Computed values

HSE06 predicts that ordered In0.25Ga0.25Al0.5N (Cm, monoclinic) has a volume of 11.8 Å³ per atom.

r²SCAN predicts that PtRu (P-3m1, trigonal) has a volume of 14.5 Å³ per atom.

r²SCAN predicts that AuInSb2 (Cmmm, orthorhombic) has a volume of 26.2 Å³ per atom.

PET-OMat-S (machine-learned potential) gives Ag3AuCa (I4mm, tetragonal) a volume of 22.2 Å³ per atom.